Calculated properties

compound, space group, system, experimental value, functional, remark, result
orthorhombic PtSi, "Pnma, #62", "neutral interstitial Pt (Pt_i), 32-atom supercell", -, SCAN, -, DOS within ~0.4 eV of EF 0.227 states/eV per atom
Cs2H6SnO6, "R-3, #148", -, -, DFT-PBE, doubtful, cell length c 12.81 angstrom
W4MoS10, "Cm, #8", -, -, PBE+D3(BJ), -, formation enthalpy -0.97 eV atom⁻¹
Ag2CuSn, "Pm, #6", "(010) surface plane, 20.6-Å-thick slab", -, optB88-vdW, -, workfunction 4.67 eV
Li2NaAgS2, "P-4m2, #115", -, -, DFT-PBE, -, lattice constant a 4.332 angstrom; cell length c 6.059 angstrom
GeSiO4, "Pmn21, #31", "neutral Ge monovacancy (V_Ge), vs. pure elements, 48 atoms/cell", -, optB88-vdW, doubtful: it includes the strain energy of another functional's geometry, E_form 9.86 eV
α-quartz GeO2, -, "(0001) surface plane, 9.5-Å-thick slab", -, RPBE, -, ionization energy 8.04 eV
BiSbS2I2, "Pmc21, #26", -, -, PBE+D3(BJ), -, electron band mass 0.32 m₀
InGaSSe, "P3m1, #156", -, -, DFT (LDA), doubtful: it includes the strain energy of another functional's geometry, formation enthalpy -0.54 eV atom⁻¹
alpha-GeTe, -, "(11-20) surface plane, 16.6-Å-thick slab", -, DFT-PBEsol, -, average nearest-neighbor distance ⟨dNN⟩ 2.791 angstrom; slab thickness between the outermost nuclei 14.77 angstrom; shortest interatomic distance d_min 2.771 angstrom
Ba2MnFeO6, "P4/mmm, #123", "F incorporated on the O sublattice (F_O) (next to 2 Mn), 4.17% F doping", -, DFT-PBEsol, -, lattice constant a 3.903 angstrom; cell length c 7.791 angstrom; mean dopant-site bond length (CN = 2) 2.085 angstrom; relative change in volume per atom 1.077 %
Zr3Ga2, "P4/mbm, #127", "(100) surface plane, 7.3-Å-thick slab", -, DFT-PBEsol, -, DOS within ~0.2 eV of EF 1.423 states/eV per atom
VW2NbS8, "Pmm2, #25", "As incorporated on the S sublattice (As_S) (next to 2 Nb and 1 W), 6.25% As doping", -, DFT-PBE, doubtful, M_tot per cell 0.000 Bohr magnetons; largest local magnetic moment (spin contribution) 0.000 Bohr magnetons
Ti3Se4, P63/m, "(0001) surface, 5.3 Å film", -, DFT-PBE, -, surface energy σ 0.72 J m⁻²
MoTe2, -, "neutral Te vacancy in a sheet, 36-atom cell, Te-rich", -, DFT-PBEsol, -, E_form 2.51 eV
vacancy-ordered double perovskite Cs2SnCl6, Fm-3m, "Ba substituting for Cs, 25% Ba", -, DFT (r2SCAN), -, lattice constant a 10.33 angstrom; mean dopant-site bond length (CN = 12) 3.550 angstrom; relative change in volume per atom -4.061 %
HgZn2O3, "Cm, #8", -, -, AM05, -, formation enthalpy -1.00 eV atom⁻¹
CrB-type CaSi, -, "(001) surface plane, 11.7-Å-thick slab", -, WC, doubtful: it includes the strain energy of another functional's geometry, surface energy σ 0.89 J m⁻²
Mo2S3Te, "P-6m2, #187", -, -, PBE+D3(BJ), -, lattice constant a 3.228 angstrom; cell length c 24.98 angstrom
MoReS2Te2, "Cm, #8", "2D sheet, 2 layers thick", -, r²SCAN+rVV10, doubtful, workfunction 3.98 eV
InGaSe2, "P63mc, #186", -, -, PET-OMAD-S+D3(BJ) (machine-learned potential), without LO-TO splitting, highest Γ-point phonon frequency 270 cm-1
MoPt, -, "(001)-cut slab, thickness ≈ 10 Å, indexed as {10-10} in the underlying hexagonal cell, Ag substituted for the outermost Pt", -, optB86b-vdW, -, calculated energy band gap 0.00 eV
alpha-quartz SiO2, "P3121, #152", "(10-10) surface plane, 15.9-Å-thick slab", "surface energy 1.03 J/m² (quartz, (10-10) face)", Tersoff (force field), -, surface energy σ 2.52 J m⁻²
zinc-blende GaAs, -, "Ge incorporated on the As sublattice (Ge_As), site fraction 1/16", -, DFT-PBE, -, calculated energy gap between occupied and unoccupied states 0.000 eV